Simulation summary

[RPBE//r2SCAN+rVV10] Si(100)-(2×1), with one F on each dimer atom, etch step (*Ge)SiF3 + F(g) → *Ge• + SiF4(g) (F• breaking the last Si-Ge back bond, from the Si side; once the site has reacted with 2 F2; Ge in place of three of the site's Si neighbours), 1.18 nm² cell (remark: r2SCAN+rVV10 missed its lab check on barriers; no saddle was found; semilocal DFT tends to lower or remove radicals' barriers): overall barrier (largest rise from any state to a later one, desorption included) = 0.00 eV